DFT results

| compound | symmetry | system | method | remark | result |
|---|---|---|---|---|---|
| zinc selenide | F4̄3m | Zn-site In at the (111) ISF, net charge +1 e | r2SCAN meta-GGA | - | Bader charge of In at the site nearest the fault plane 1.17 e; nearest-neighbour distance of In at the site closest to the fault plane 2.591 Å; indium Bader net charge away from the fault (bulk-like site) 1.16 e; shortest interatomic distance to In at a site far from the fault 2.589 Å |
| adsorbate-free Co (0001) facet | - | Cl atom (bonded to 3 Co of the surface; one of 2 alike) of reacted MoOCl4 (split into Cl2MoO (on Co) and 2 × Cl (on Co)), coverage 1.19 × 10¹⁴ cm⁻² | RPBE ΔSCF on r²SCAN+rVV10 geometries | its lab check passed, but had no case like this; other products may be lower | binding energy E_b of the chlorine 2p3/2 level with respect to the Fermi energy after calibration to one experimental line 198.60 eV |